When P-3m1 SiTe2(0001) on F-43m AlAs(110) is calculated with r2SCAN+rVV10, the shortest interatomic distance across the interface is 2.61 angstrom and the interface dipole Δ is 0.186 eV.
When Im-3m W(110) on R-3m MgCN2(01-12) is calculated with r2SCAN+rVV10, the shortest interatomic distance across the interface is 2.25 angstrom and the interface dipole Δ is 1.97 eV.
When the P-4m2 HgCdTe2(001) [zincblende (100)]/Pnma Ca2Ge(100) heterojunction is calculated with r2SCAN+rVV10 with HSE06 band edges, the VBM of the film relative to the substrate is -1.07 eV and the CBM of the film relative to the substrate is -1.33 eV.
We ran r2SCAN+rVV10 with HSE06 band edges on the P2_1/c Ag2SiS3(10-1)/P-3m1 BaMg2P2(0001) heterojunction and found that its VBM of the film relative to the substrate is -1.47 eV and its CBM of the film relative to the substrate is -0.718 eV.
When Cmcm ScSi(111) on P6_3/mmc Mg(10-10), coincidence cell 3 is calculated with r2SCAN+rVV10, the ideal work of separation is 1.53 J/m², the shortest interatomic distance across the interface is 2.65 angstrom and the ΔΦ (film relative to the substrate) is 0.471 eV.
When ordered Ta0.5Nb0.5C (space group R-3m) is calculated with DFT (r2SCAN), the B0 is 325 GPa.
We ran r2SCAN+rVV10 with HSE06 band edges on the I4_1/amd Mg2NF(001)/Pm-3m BaSnO3(100) heterojunction and found that its VBM of the film relative to the substrate is 1.09 eV and its CBM of the film relative to the substrate is 2.18 eV.
We ran DFT (r2SCAN) on GaNb3C (space group Cmcm) and found that its elastic shear modulus is 98 GPa and its modulus of elasticity in tension is 255 GPa.
We ran r2SCAN+rVV10 on Zn(0001)/Y2Si2O7(110) (remark: this method failed a lab check: a work of adhesion's change between two substrates) and found that its ideal work of separation is 0.630 J/m², its work of adhesion Wad (at most 2γ_metal) is 0.634 J/m² and its equilibrium contact angle is 84.3 °.
We ran r2SCAN+rVV10 with HSE06 band edges on the P-4m2 InGaSb2(100) [zincblende (110)]/R-3 MgPSe3(0001) heterojunction and found that its VBM of the film relative to the substrate is 2.25 eV and its CBM of the film relative to the substrate is -0.642 eV.
We ran r2SCAN+rVV10 on Pm-3m PrMg(110) on Ia-3 La2O3(110) and found that its shortest interatomic distance across the interface is 2.32 angstrom and its interface dipole Δ is 2.44 eV.
We ran r2SCAN+rVV10 on Fm-3m Pt(111) on Fm-3m K2Pt(111) and found that its shortest interatomic distance across the interface is 2.70 angstrom and its interface dipole Δ is 4.15 eV.
When MgTi4N5 (space group I4/m) is calculated with DFT (r2SCAN), the atomic volume is 9.5 A^3/atom.
When Ti3V2Ge3 (space group P63/mcm) is calculated with DFT (r2SCAN), the B0 is 145 GPa.
When Fm-3m Al(100) on P4/nmm CaHI(001) is calculated with r2SCAN+rVV10, the shortest interatomic distance across the interface is 3.67 angstrom and the interface dipole Δ is 0.260 eV.
We ran r2SCAN+rVV10 on Fm-3m TaN(100) on Fm-3m LaSe(100) and found that its ideal work of separation is 1.18 J/m², its shortest interatomic distance across the interface is 2.54 angstrom and its ΔΦ (film relative to the substrate) is 0.842 eV.